Simulation summary

Within RPBE ΔSCF on r²SCAN+rVV10 geometries, a surface Ru atom (bonded to 6 Al and 4 Ru, and to Cl of the adsorbate; level with the adsorbate-free surface's top heavy atom; one of 2 alike) beside reacted MoCl5 (split into Cl4Mo (on Al and Ru) and Cl (on Al and Ru)) on bare RuAl (110) substrate (1.00 nm⁻² coverage) (remark: its lab check passed, but had no case like this; other products may be lower) is found to have a Ru 3d5/2 core-level shift with respect to the substrate line of -0.06 eV.

A Ru atom (in C7H11Ru; bonded to 5 C, and to 2 O of the surface) of the adsorbed product of the step O-H* + Ru(EtCp)(dmpd) → O-Ru(dmpd)* + EtCpH (dmpd = 2,4-dimethylpentadienyl) on α-cristobalite SiO2(101) with 4.9 single silanols per nm² (coverage 0.61 per nm²) was studied in PBEsol ΔSCF on r²SCAN+rVV10 geometries (remark: not checked against measurements; the product may have lower forms; less sure for a transition metal in a compound), where its core-level Ru 3d5/2 binding-energy shift (relative to Ru bonded to 10 C in gaseous Ru(EtCp)(dmpd)) equals 0.82 eV.